Calculations on rhodium replacing hafnium (RhHf) in HZO (space group P-1) (chemically ordered alloy) with r2SCAN with HSE06 band edges (remark: less sure for a partly filled d or f shell; the host's gap may be too narrow) yield a transition level (3-/-) above E_v of 4.05 eV and a transition level (3-/-) below E_c of 1.33 eV.

Calculations on tungsten replacing zirconium (WZr) in zirconium orthosilicate (space group I41/amd) with DD-RSH-CAM (remark: spin-orbit coupling matters here, and is left out; less sure for a partly filled d or f shell) yield a double donor level (+/2+) above E_v of 3.21 eV, a double donor level (+/2+) below E_c of 4.79 eV, a donor level (0/+) above E_v of 4.66 eV and a donor level (0/+) below E_c of 3.34 eV.

Calculations on Ta on Al's site in Ga7AlAs8 (space group F-43m) (an ordered alloy) with DD-RSH-CAM (remark: spin-orbit coupling matters here, and is left out; less sure for a partly filled d or f shell) yield a donor level (0/+) above E_v of 0.62 eV and a donor level (0/+) below E_c of 1.08 eV.

Calculations on interstitial N in 2H-MoTe2 (space group P63/mmc) with r2SCAN+rVV10 with HSE06 band edges (remark: not converged with the cell's size; a lower state may be missing) yield an acceptor level (-/0) above E_v of 0.97 eV and an acceptor level (-/0) below E_c of 0.22 eV.